Calculated properties

Within DFT-PBEsol, TaFeNi2 (P4/mmm) is found to have a volume of 11.8 Å³/atom.

Pd7In (I4/mmm) was studied in MACE-MPA-0 (machine-learned potential) (remark: without LO-TO splitting), where its top optical phonon equals 192 cm-1.

Sr2BaBN3 (P4/mmm) was studied in MACE-MPA-0 (machine-learned potential) (remark: without LO-TO splitting), where its top optical phonon equals 1618 cm-1.

SbSe2 (C2/m) was studied in r2SCAN+D3(BJ), where its computed smallest direct gap equals 0.988 eV.

Within DFT-PBEsol, NaCrSe2 (P-3m1) (at 3 GPa) is found to have a change in volume of -4.934 %.

Cd5HgS3Te3 (Cm) (+0.8% biaxial strain in the (001) plane) was studied in LAK, where its hole mass (harmonic mean over directions) equals 0.277 m_e.

Ba2CoPO6 (Fm-3m) (spins ferromagnetic) was studied in DFT-r2SCAN, where its volume equals 11.7 Å³/atom.

CdZn4S3Te2 (Imm2) was studied in optB88-vdW, where its volume equals 25.2 Å³/atom.

Within mBJ, BaSrZr2O6 (Amm2) (-2% biaxial strain in the (100) plane) is found to have a computed smallest direct gap of 4.585 eV.

CaPS3 (R-3) was studied in r2SCAN+D3(BJ), where its computed smallest direct gap equals 3.193 eV.

Hf5Cd4Al (P4/mmm) (+1% biaxial strain in the (001) plane) was studied in PET-MAD-S 1.6 (machine-learned potential), where its energy relative to the unstrained cell equals 2.123 meV/atom and its mean in-plane stress, positive in tension equals 1.657 GPa.

Y4Sc3 (I4/mmm) was studied in PET-OMat-S (machine-learned potential), where its energy of formation equals 0.06 eV/atom.

C12H10Br2ZnN2O4 (P-1) (on the lattice of C12H10Cl2ZnN2O4) was studied in r2SCAN+D3(BJ), where its mean electron mass equals 2.57 m_e.

Within DFT-PBEsol, Zn2Ge2PAs3 (P1) (-1% uniaxial strain along [100]) is found to have an energy relative to the unstrained cell of 0.730 meV/atom and a uniaxial stress, positive in tension of -1.021 GPa.

Li2LuMnSe4 (P2/m) was studied in DFT-PBEsol, where its computed band gap equals 0.00 eV.

Rb3NaAu2Bi2 (Pm) was studied in DFT-HSE06, where its lattice constant a equals 6.524 Å, its lattice constant b equals 6.775 Å, its lattice constant c equals 7.051 Å, its density equals 6.097 g/cm³, its mean distance to the nearest neighbour equals 3.172 Å and its β of the conventional cell equals 107.5 °.

Within DFT-PBEsol, Hg2Cd2S2TeSe (P4/mmm) is found to have an energy of formation of -0.20 eV/atom.

Within rSCAN, BrI (Cmcm) (-3% biaxial strain in the (001) plane) (remark: doubtful) is found to have a hole mass (harmonic mean over directions) of 1.457 m_e.

ScGa2Al2 (I4/mmm) was studied in DFT-PBEsol, where its lowest optical phonon at the zone centre (negative if imaginary) equals 87.52 cm⁻¹.

Within MACE-MPA-0 (machine-learned potential), Ta3Al (P4/mmm) is found to have an elastic constant C44 of 83.00 GPa, a Poisson's ratio (Hill average) of 0.343, a longitudinal speed of sound in a polycrystal of 4.437 km/s, a transverse speed of sound in a polycrystal of 2.167 km/s and an elastic Debye temperature of 279.7 K.

Ti2RuNi2Ag5 (P4/mmm) was studied in PET-OMat-S (machine-learned potential) (remark: without LO-TO splitting), where its top optical phonon equals 220 cm-1.

quaternary Heusler CrFeCoGe (F-43m) (+0.8% biaxial strain in the (001) plane) was studied in DFT (LDA), where its volume equals 10.9 Å³/atom.

Within DFT-PBEsol, Ru3Cu2Co7 (P3m1) (on the lattice of Ru3Al2Co7) is found to have a net moment of 0.85 μB/atom.

Within PET-OMat-S (machine-learned potential), YNi2Ge (P63/mmc) is found to have an elastic constant C44 of 42.99 GPa, a Poisson's ratio (Hill average) of 0.299, a longitudinal speed of sound in a polycrystal of 4.785 km/s, a transverse speed of sound in a polycrystal of 2.561 km/s and an elastic Debye temperature of 336.1 K.

Au2In2Te3S (C2) was studied in DFT-HSE06, where its computed smallest direct gap equals 0.646 eV.

MoNiAg2Al6 (Amm2) was studied in PET-OMat-S (machine-learned potential), where its energy of formation equals -0.11 eV/atom.

Ag2CuAsSe4 (Fmm2) was studied in DFT (LDA), where its density of states within about 0.4 eV of the Fermi level equals 0.467 states/eV per atom.

Within WC, zinc-blende beryllium selenide (F-43m) is found to have a hole mass (harmonic mean over directions) of 0.351 m_e.

Within WC, SrNa2SiTe4 (I222) (on the lattice of SrAg2SiTe4) is found to have a computed smallest direct gap of 0.778 eV.

Within DFT (LDA), RbKAuP (P2_1/m) (remark: doubtful) is found to have a hole mass (harmonic mean over directions) of 1.280 m_e.

Ba4AsTe2Br (I4/mmm) was studied in MS-B86bl, where its energy of formation equals -1.78 eV/atom.

BiGaWO6 (P312) was studied in DFT-PBEsol (remark: doubtful: two programs disagree under PBEsol), where its energy of formation equals -1.89 eV/atom.